Calculated properties

Ni4B3 in C2/c, No. 15 by r2SCAN -> DOS near EF (about ±0.4 eV) 0.401 states/eV per atom
NbMo2TiS8 in P3m1, No. 156 by r2SCAN+rVV10 -> DOS near EF (about ±0.4 eV) 0.278 states/eV per atom
ordered VS1.75Se0.25 in R3m, No. 160, with the lattice vectors of Hf4S7Se by r2SCAN -> DOS near EF (about ±0.4 eV) 0.515 states/eV per atom, DOS spin polarization near EF 86.98 %, largest on-site spin moment 1.391 μ_B
Al8Co4Sc in I4/mmm, No. 139, -1.6% (110) biaxial strain by PBEsol -> DOS near EF (about ±0.4 eV) 0.649 states/eV per atom, strain energy per atom 6.815 meV/atom, mean biaxial stress (tension positive) -5.127 GPa
Hf3ReS4Se4 in P3m1, at 4 GPa by PBE+D3(BJ) -> DOS near EF (about ±0.4 eV) 0.339 states/eV per atom, DOS spin polarization near EF 2.52 %, largest on-site spin moment 0.179 μ_B
Ga9ScLa2 in P-3m1, No. 164 by PBEsol -> DOS near EF (about ±0.4 eV) 0.452 states/eV per atom
ordered Sn0.5Si2.5Ge2C in Cm, No. 8, under uniaxial strain of +1.6% in the [100] direction by GFN1-xTB (tight binding) -> DOS near EF (about ±0.4 eV) 0.097 states/eV per atom, strain energy per atom 1.335 meV/atom, tension-positive uniaxial stress 1.389 GPa
ordered Si3.5Ge1.5C2 in R3m, No. 160, external pressure of 3 GPa by AM05 -> DOS near EF (about ±0.4 eV) 0.237 states/eV per atom
Ni3RuSi8 in Cmmm, No. 65, -1% (001) biaxial strain by PBEsol -> DOS near EF (about ±0.4 eV) 0.236 states/eV per atom, strain energy per atom 2.302 meV/atom, mean biaxial stress (tension positive) -2.794 GPa
Fe7MnB4 in Cmm2, No. 35 by revPBE -> DOS near EF (about ±0.4 eV) 0.852 states/eV per atom, DOS spin polarization near EF -2.34 %, largest on-site spin moment 1.824 μ_B
PbSi2C2Sn in P3m1, No. 156, under uniaxial strain of -2.4% in the [0001] direction by rev-vdW-DF2 -> DOS near EF (about ±0.4 eV) 0.259 states/eV per atom, tension-positive uniaxial stress -2.747 GPa
HfNbV2O8 in C2/m, no spin by PBEsol (remark: doubtful) -> DOS near EF (about ±0.4 eV) 0.829 states/eV per atom
ordered FeAs0.5Sb0.5 in Amm2, No. 38 by PBEsol -> DOS near EF (about ±0.4 eV) 0.961 states/eV per atom, DOS spin polarization near EF -38.04 %, largest on-site spin moment 1.171 μ_B
MoReN2O2 in Pc, No. 7 by LDA -> DOS near EF (about ±0.4 eV) 0.326 states/eV per atom
Zr3Si in P42/n, on the lattice of Ta3Si by r2SCAN+SOC -> DOS near EF (about ±0.4 eV) 0.761 states/eV per atom
Sn2Pb3S7 in I4/mmm, No. 139 by LDA (remark: doubtful) -> DOS near EF (about ±0.4 eV) 0.196 states/eV per atom
ordered PbGe2.5Si2.5 in P3m1, No. 156, +0.8% (0001) biaxial strain by r2SCAN -> DOS near EF (about ±0.4 eV) 0.076 states/eV per atom, strain energy per atom 1.349 meV/atom, mean biaxial stress (tension positive) 1.168 GPa
Al8NAs4Sb3 in P3m1, No. 156, with the lattice vectors of Ga8NAs4Sb3 by LDA -> DOS near EF (about ±0.4 eV) 0.076 states/eV per atom
La2CoIn5Ga5 in I-4m2, +0.5% biaxial strain in the (100) plane by PBEsol -> DOS near EF (about ±0.4 eV) 0.395 states/eV per atom
SnTa3S6 in P6_3/mcm, No. 193 by PW91 -> DOS near EF (about ±0.4 eV) 0.268 states/eV per atom
Nb2Si2CGe3 in Cmm2, No. 35 by LDA -> DOS near EF (about ±0.4 eV) 0.416 states/eV per atom
NbTiN2 in C2/m, No. 12 by LDA -> DOS near EF (about ±0.4 eV) 0.420 states/eV per atom, shear modulus (VRH average) 179.8 GPa, modulus of elasticity (Hill average) 457.4 GPa
CaZnFe4O8 in R3m, -1.5% uniaxial strain along [1-100] by PBE (remark: doubtful: the cells may differ in a second way, such as a distortion that only some of them made, so their differences needn't come from the stated change) -> DOS near EF (about ±0.4 eV) 0.458 states/eV per atom, DOS spin polarization near EF -23.83 %, largest on-site spin moment 3.645 μ_B, strain energy per atom 0.220 meV/atom, tension-positive uniaxial stress -1.408 GPa
B6N5Sb in Amm2, No. 38 by r2SCAN+rVV10 -> DOS near EF (about ±0.4 eV) 0.130 states/eV per atom